Computed values

We ran DFT-r2SCAN on orthorhombic CaScTl [Pnma] (spin polarization neglected) and found that its ρ is 5.76 g/cc and its cohesive energy (E_coh) is 3.13 eV atom⁻¹.
When BaIn4Se7 [Pc] is calculated with r²SCAN+rVV10, the ρ is 5.21 g/cc, the formation energy with respect to competing phases is 36 meV atom⁻¹ and the cohesive energy (E_coh) is 3.61 eV atom⁻¹.
When trigonal AgScSe2 [P3m1] is calculated with DFT-r2SCAN, the ρ is 5.41 g/cc, the formation energy with respect to competing phases is 21 meV atom⁻¹ and the cohesive energy (E_coh) is 4.25 eV atom⁻¹. In the lab, AgScSe2 (orthorhombic, AgErSe2 type, P212121) shows a density of 5.33 g/cm³ (X-ray density).
We ran DFT-r2SCAN on GdFe2Si2 [I4/mmm] and found that its ρ is 6.84 g/cc, its formation energy with respect to competing phases is -49 meV atom⁻¹, its cohesive energy (E_coh) is 5.08 eV atom⁻¹ and its total density of states (TDOS) at E_F is 0.27 per eV per atom.